| compound | symmetry | theory | result |
|---|---|---|---|
| tetragonal FeNi15Cu4 | No. 123 | r2SCAN | ρλ product along the least favorable axis 10.2 ×10⁻¹⁶ Ω m²; degree of transport spin polarisation 66 % |
| orthorhombic Y3ZnC3 | No. 51 | r²SCAN+rVV10 | ρλ product along the least favorable axis 92.4 ×10⁻¹⁶ Ω m² |
| monoclinic Ba2Sr5 | No. 15 | r2SCAN | ρλ product along the least favorable axis 183 ×10⁻¹⁶ Ω m² |
| WC-type tantalum arsenide | - | r2SCAN | ρλ product along the least favorable axis 77.3 ×10⁻¹⁶ Ω m² |
| orthorhombic Ba2Pd2Zn | No. 71 | r2SCAN | ρλ product along the least favorable axis 23.3 ×10⁻¹⁶ Ω m² |
| monoclinic Y4GaSe2S | No. 10 | r2SCAN | ρλ product along the least favorable axis 25.5 ×10⁻¹⁶ Ω m² |
| Ca2NiIrZn | Imm2 | r2SCAN | ρλ product along the least favorable axis 25.2 ×10⁻¹⁶ Ω m² |
| tetragonal BaRuRhGe2 | No. 119 | r2SCAN | ρλ product along the least favorable axis 29.9 ×10⁻¹⁶ Ω m² |
| NiPt5 | C2/m | r2SCAN | ρλ product along the least favorable axis 10.0 ×10⁻¹⁶ Ω m²; degree of transport spin polarisation 6 % |
| monoclinic ordered Ba1.5Sr3.5Ga2 | No. 12 | r2SCAN | ρλ product along the least favorable axis 121 ×10⁻¹⁶ Ω m²; degree of transport spin polarisation -73 % |
| tetragonal Ca2Pt3AuGa4 | No. 115 | r2SCAN | ρλ product along the least favorable axis 25.0 ×10⁻¹⁶ Ω m² |
| monoclinic Ag7Zn2Sn2 | No. 8 | r2SCAN | ρλ product along the least favorable axis 18.4 ×10⁻¹⁶ Ω m² |
| monoclinic Ni5Zn | No. 12 | r2SCAN | ρλ product along the least favorable axis 11.0 ×10⁻¹⁶ Ω m²; degree of transport spin polarisation 54 % |
| tetragonal V7Os | No. 139 | r2SCAN | ρλ product along the least favorable axis 13.2 ×10⁻¹⁶ Ω m² |
| tetragonal YHfRh2 | No. 123 | r2SCAN | ρλ product along the least favorable axis 11.2 ×10⁻¹⁶ Ω m² |
| orthorhombic La2Pd5Pt | No. 55 | r2SCAN | ρλ product along the least favorable axis 23.2 ×10⁻¹⁶ Ω m² |